Computed values

CaRu2GeN [Cmcm]
functional: DFT-r2SCAN
modulus of rigidity (G): 62.1 GPa
elastic modulus: 165 GPa
Poisson ratio: 0.33
crystallographic density Dx: 7.08 g/cm³
modulus of hydrostatic compression: 152 GPa
Ranganathan–Ostoja-Starzewski anisotropy index: 0.46

MgZnTi2O6 [R3]
functional: DFT-r2SCAN
modulus of rigidity (G): 80.6 GPa
elastic modulus: 211 GPa
Poisson ratio: 0.31
crystallographic density Dx: 4.55 g/cm³
modulus of hydrostatic compression: 183 GPa
Ranganathan–Ostoja-Starzewski anisotropy index: 0.54

ordered W0.5Mo0.5Rh2 [C2/m]
functional: DFT-r2SCAN
modulus of rigidity (G): 131 GPa
elastic modulus: 343 GPa
Poisson ratio: 0.31
crystallographic density Dx: 13.4 g/cm³
modulus of hydrostatic compression: 296 GPa
Ranganathan–Ostoja-Starzewski anisotropy index: 1.2

rhombohedral antimony [R-3m]
functional: r²SCAN+rVV10
modulus of rigidity (G): 28.9 GPa
elastic modulus: 69.9 GPa
Poisson ratio: 0.21
crystallographic density Dx: 6.59 g/cm³
modulus of hydrostatic compression: 36.4 GPa
Ranganathan–Ostoja-Starzewski anisotropy index: 2.9
lab value: shear modulus 20.6 GPa, Young's modulus 78.5 GPa (A7), Poisson's ratio 0.33 (rhombohedral, polycrystal, derived from measured elastic moduli), density 6.62 g/cm³ (trigonal, 293 K), bulk modulus 42 GPa (298 K)

Sc3ZrC2Te2 [P3m1]
functional: DFT-r2SCAN
modulus of rigidity (G): 74.4 GPa
elastic modulus: 183 GPa
Poisson ratio: 0.23
crystallographic density Dx: 5.74 g/cm³
modulus of hydrostatic compression: 114 GPa
Ranganathan–Ostoja-Starzewski anisotropy index: 0.05

cadmium hexacyanoosmate(II) (Cd2Os(CN)6) [P-31m]
functional: DFT-r2SCAN
modulus of rigidity (G): 21.8 GPa
elastic modulus: 58.7 GPa
Poisson ratio: 0.35
crystallographic density Dx: 4.09 g/cm³
modulus of hydrostatic compression: 64.6 GPa
Ranganathan–Ostoja-Starzewski anisotropy index: 1.1

Sc5P4Se [I4/m]
functional: DFT-r2SCAN
modulus of rigidity (G): 71.3 GPa
elastic modulus: 173 GPa
Poisson ratio: 0.21
crystallographic density Dx: 3.72 g/cm³
modulus of hydrostatic compression: 101 GPa
Ranganathan–Ostoja-Starzewski anisotropy index: 0.28

terbium(III) formate (Tb(HCO2)3) [R3m]
functional: DFT-r2SCAN
modulus of rigidity (G): 38.4 GPa
elastic modulus: 101 GPa
Poisson ratio: 0.32
crystallographic density Dx: 3.96 g/cm³
modulus of hydrostatic compression: 92.7 GPa
Ranganathan–Ostoja-Starzewski anisotropy index: 0.32